With PBEsol, we obtain for CsBr2Cl (P4/mmm) a heat of formation of -1.14 eV atom⁻¹.
With PBEsol, we obtain for Bi2RuFeO6 (R3) (-1% biaxial strain in the (0001) plane) a net magnetization of 0.39 Bohr magnetons per atom.
Calculations on Cu6AlGa (Pmm2) with PW91 yield a density of electronic states g(E) within roughly 0.2 eV on either side of the Fermi level of 0.322 states/eV per atom.
Calculations on K2TaNbO6 (P4mm) (+2% biaxial strain in the (001) plane) with PBE yield an elastic strain energy of 11.28 meV per atom and a mean in-plane stress (negative in compression) of 6.941 GPa.